crystal; space group; theory; orbital-resolved DOS at EF for Zn 3d (eV⁻¹ per Zn atom); orbital-resolved DOS at EF for Ga 4s (eV⁻¹ per Ga atom); orbital-resolved DOS at EF for Ga 4p (eV⁻¹ per Ga atom)
Mg6ZnGa; I4/mmm; r²SCAN; 0.007; 0.057; 0.51